Simulation summary

At the r2SCAN level, NbAgAu2 in P4/mmm shows a nearest-neighbour Nb–Au distance of 2.89 angstrom and a smallest silver–silver separation d_min of 2.90 angstrom.